DFT results

harmonic transition-state theory on rev-vdW-DF2 run on elementary reaction HfI4(ads) + SiI3(ads) → HfI3(ads) + SiI4(ads) on the Si-terminated (210) surface of HfSi in the b < c < a setting (remark: this method missed its lab check on barriers; an adsorbate has partly split; a pose with a barely broken bond is lower; close to its periodic image, so may depend on the cell's size; the barrier may be too low, as DFT didn't follow the whole path; a much lower path may exist) finished: 300 °C reverse rate constant per site at unit coverages, log10(k/s⁻¹) = 3.9
harmonic transition-state theory on optB88-vdW//rev-vdW-DF2 run on reaction Pt(CH3)2(cod)* → Pt(CH2)(CH3)(cod)* + H* on Pt(111), cod: 1,5-cyclooctadiene (remark: the same calculation in rev-vdW-DF2 missed its lab check on barriers; an adsorbate's ring lies on the surface, and has nearly left its metal; it probably has a faster way to split) finished: 300 °C reverse rate constant per site at unit coverages, log10(k/s⁻¹) = 5.6
harmonic transition-state theory on rev-vdW-DF2 run on SiH3Cl* dissociation to SiH2Cl* and H* on CH3CH(CH3)O-precovered (4.4 nm⁻²), Si-terminated C54-TiSi2(111), 1.36 nm² cell (remark: this method missed its lab check on clean surfaces' barriers; the surface itself rearranges; the layer rearranges into a higher form than its reference, and a lower one may exist; the layer has a lower arrangement that the search missed; counts from the reactant's rearranged layer; the top may be too high, as its layer is in a higher form than the reactant's; the search may have missed a lower arrangement of the layer) finished: 300 °C reverse rate constant per site at unit coverages, log10(k/s⁻¹) = 10.2
harmonic transition-state theory on RPBE//rev-vdW-DF2 run on surface step SiH3CH3* → SiH2CH3* + H* on the Ni termination of δ-Ni2Si(100) (cell axes b < a < c) covered beforehand with 2.9 PF3 per nm², 1.05 nm² cell (remark: the layer rearranges into a higher form than its reference, and a lower one may exist) finished: 300 °C reverse rate constant per site at unit coverages, log10(k/s⁻¹) = 7.3, log10 of the reactive sticking coefficient at 300 °C, neglecting site blocking by the layer = -0.3
harmonic transition-state theory on optB88-vdW//rev-vdW-DF2 run on SiH2I2* dissociation to SiH2I* + I* at the (110) surface of molybdenum (remark: the same calculation in rev-vdW-DF2 missed its lab check on barriers; it probably has a faster way to split; no saddle, as the path falls straight to the products; a reactant or product has no intact minimum; further bonds break past the saddle) finished: 300 °C reverse rate constant per site at unit coverages, log10(k/s⁻¹) = -15.9
harmonic transition-state theory on RPBE//rev-vdW-DF2 run on dissociation of adsorbed Al(CH3)3 into adsorbed Al(CH3)2 and CH3 on the Al/Ir-terminated IrAl(110) surface already bearing 7.8 CH3 per nm², 1.02 nm² cell (remark: an adsorbed state may be short-lived; the surface itself rearranges; the layer rearranges into a higher form than its reference, and a lower one may exist; getting through the layer probably has a higher barrier; no saddle was found on the path) finished: 300 °C reverse rate constant per site at unit coverages, log10(k/s⁻¹) = 8.5
harmonic transition-state theory on rev-vdW-DF2 run on formation of SiI2CH3* and I* from adsorbed SiI3CH3 on (010)-oriented ScSi with Sc/Si surface termination (Miller indices for c < a < b) (remark: this method missed its lab check on barriers; it probably has a faster way to split; an earlier saddle may be higher; a reactant or product has no intact minimum) finished: 300 °C reverse rate constant per site at unit coverages, log10(k/s⁻¹) = -2.1
harmonic transition-state theory on optB88-vdW//rev-vdW-DF2 run on surface reaction H2O* + I* → HI* + OH* on the Al-terminated Ni2Al3(10-11) surface (remark: the same calculation in rev-vdW-DF2 missed its lab check on barriers) finished: 300 °C reverse rate constant per site at unit coverages, log10(k/s⁻¹) = 11.8
harmonic transition-state theory on r²SCAN+rVV10//rev-vdW-DF2 run on reaction Ir(MeCp)(cod)* + O* → Ir(cyclo[CCH2CH2CHCHCH2CH2CH])(MeCp)* + OH* on Ir(100), cod: 1,5-cyclooctadiene (remark: the same calculation in rev-vdW-DF2 missed its lab check on barriers; an adsorbate's ring lies on the surface, and has nearly left its metal; a lower path, on which other bonds change too, may exist) finished: 300 °C reverse rate constant per site at unit coverages, log10(k/s⁻¹) = -24.1
harmonic transition-state theory on r²SCAN+rVV10//rev-vdW-DF2 run on reaction RuCl2(CO)3* + Al* → RuCl(CO)3* + AlCl* on the Ru(0001) surface (remark: the same calculation in rev-vdW-DF2 missed its lab check on barriers; a ligand is bound by another atom than usual) finished: 300 °C reverse rate constant per site at unit coverages, log10(k/s⁻¹) = 0.7
harmonic transition-state theory on RPBE//rev-vdW-DF2 run on the reaction Rh(acac)3* → Rh(CH3C(O)CHC(CH2)O)(acac)2* + H* on Rh(111) precovered with 23.5 B per nm², 1.57 nm² cell, acac: acetylacetonate (remark: the surface itself rearranges; the layer rearranges into a lower form than its reference; the layer has a lower arrangement that the search missed; the search may have missed a lower arrangement of the layer) finished: 300 °C reverse rate constant per site at unit coverages, log10(k/s⁻¹) = -9.5
harmonic transition-state theory on optB88-vdW//rev-vdW-DF2 run on reaction Al(CH3CH(CH2)CH3)2(iPr-amd)* → Al(CH3CH(CH2)CH3)2* + iPr-amd* on Al/Cu-terminated η2-CuAl(001) (axes b < c < a), iPr-amd: N,N'-diisopropylacetamidinate (remark: the same calculation in rev-vdW-DF2 missed its lab check on barriers; no saddle, as the path falls straight to the products) finished: 300 °C reverse rate constant per site at unit coverages, log10(k/s⁻¹) = 7.0, log10 of the probability of reaction per surface impingement from the gas at 300 °C = 0.0
harmonic transition-state theory on rev-vdW-DF2 run on reaction SiHCl3* → SiHCl2* + Cl* on Si-terminated MnP-type RhSi(011) (axes b < a < c) precovered with 20.2 Rh per nm², 1.58 nm² cell (remark: this method missed its lab check on clean surfaces' barriers; the saddle is mainly another motion than the bond's breaking) finished: 300 °C reverse rate constant per site at unit coverages, log10(k/s⁻¹) = -12.4, log10 of the probability of reaction per surface impingement from the gas at 300 °C = 0.0
harmonic transition-state theory on rev-vdW-DF2 run on reaction Ti(CH3)2Cp2* → Ti(cyclo[CCHCHCHCH])(CH3)2(Cp)* + H* on Si/Ti-terminated Ti5Si3(0001) (remark: this method missed its lab check on barriers; the program warned about an electronic state; an adsorbate's ring lies on the surface, and has nearly left its metal; the barrier may be too low, as DFT didn't follow the whole path) finished: 300 °C reverse rate constant per site at unit coverages, log10(k/s⁻¹) = -4.8
harmonic transition-state theory on rev-vdW-DF2 run on the reaction Co(CH2CHCH2)(CO)* → Co(CO)* + CH2CHCH2* on Co(0001) (remark: this method missed its lab check on barriers; a ligand is bound by another atom than usual; DFT didn't follow the whole path) finished: 300 °C reverse rate constant per site at unit coverages, log10(k/s⁻¹) = 8.4
harmonic transition-state theory on RPBE//rev-vdW-DF2 run on dissociation of adsorbed Si3H8 into SiH3SiHSiH3* and H* on Si-terminated MoSi2(112) (tetragonal phase) bearing 2.4 (CH3)3CN per nm², 1.65 nm² cell (remark: the layer rearranges into a higher form than its reference, and a lower one may exist; the barrier may be too low, as DFT didn't follow the whole path) finished: 300 °C reverse rate constant per site at unit coverages, log10(k/s⁻¹) = 3.2
harmonic transition-state theory on RPBE//rev-vdW-DF2 run on splitting of surface-bound Si2H6 into adsorbed SiH3SiH2 and one hydrogen adatom on the silicon-terminated (111) face of NiSi2 precovered with 15.6 nickel atoms per square nanometer, 1.15 nm² cell (remark: the surface itself rearranges) finished: 300 °C reverse rate constant per site at unit coverages, log10(k/s⁻¹) = 8.9, log10 of the probability of reaction per surface impingement from the gas at 300 °C = 0.0
harmonic transition-state theory on rev-vdW-DF2 run on reaction cyclo[C(CH3)(NCH3)N(CH3)SiH2]* → SiH2N(C(CH3)(NCH3))(CH3)* on Ni/Si-terminated NiSi(010) (axes b < a < c) (remark: this method missed its lab check on barriers; the barrier may be far too high, as the path may not begin at the reactant's lowest pose; the path may not begin at the reactant's pose) finished: log10(k_rev/s⁻¹) at 300 °C = 2.1
harmonic transition-state theory on optB88-vdW//rev-vdW-DF2 run on the reaction Co(acac)3* → Co(acac)2* + acac* on Si-terminated CoSi2(111) precovered with 4.0 Si per nm², 1.49 nm² cell, acac: acetylacetonate (remark: the same calculation in rev-vdW-DF2 missed its lab check on clean surfaces' barriers; the surface itself rearranges; DFT didn't follow the whole path) finished: 300 °C reverse rate constant per site at unit coverages, log10(k/s⁻¹) = -2.0
harmonic transition-state theory on optB88-vdW//rev-vdW-DF2 run on Ni(CO)4* → Ni(CO)3* + CO* on Al/Ni-terminated NiAl(110) (remark: the same calculation in rev-vdW-DF2 missed its lab check on barriers; no saddle was found on the path) finished: 300 °C reverse rate constant per site at unit coverages, log10(k/s⁻¹) = 9.8, log10 of the probability of reaction per surface impingement from the gas at 300 °C = 0.0
harmonic transition-state theory on r²SCAN+rVV10//rev-vdW-DF2 run on the reaction SiC* → C* + Si* on Al/Co-terminated CoAl(110) (remark: the same calculation in rev-vdW-DF2 missed its lab check on barriers; the slab's lower magnetic state isn't used) finished: 300 °C reverse rate constant per site at unit coverages, log10(k/s⁻¹) = 1.9
harmonic transition-state theory on optB88-vdW//rev-vdW-DF2 run on reaction WH2Cp2* + O* → WH2(Cp)* + cyclo[CH(O)CHCHCHCH]* on W(110) (remark: the same calculation in rev-vdW-DF2 missed its lab check on barriers; the saddle is only one stage's, and another may be higher; a lower path, on which other bonds change too, may exist; DFT didn't follow the whole path) finished: 300 °C reverse rate constant per site at unit coverages, log10(k/s⁻¹) = 3.6
harmonic transition-state theory on optB88-vdW//rev-vdW-DF2 run on elementary step H2O* → OH* + H* on the Si-precovered (15.8 per nm²) Si-terminated PtSi(011) surface, axes b < a < c, 1.58 nm² cell (remark: the same calculation in rev-vdW-DF2 missed its lab check on clean surfaces' barriers; the surface itself rearranges; the layer rearranges into a lower form than its reference; an adsorbed state may be short-lived; the search may have missed a lower arrangement of the layer) finished: 300 °C reverse rate constant per site at unit coverages, log10(k/s⁻¹) = -5.9
harmonic transition-state theory on optB88-vdW//rev-vdW-DF2 run on HF* → F* + H* bond scission on Si-terminated Mo3Si (110) pre-covered with 17.7 F nm⁻², 1.35 nm² cell (remark: the same calculation in rev-vdW-DF2 missed its lab check on clean surfaces' barriers; the surface itself rearranges; the layer rearranges into a higher form than its reference, and a lower one may exist; the barrier may be too high, as the path starts above the reactants' lowest state) finished: 300 °C reverse rate constant per site at unit coverages, log10(k/s⁻¹) = -2.1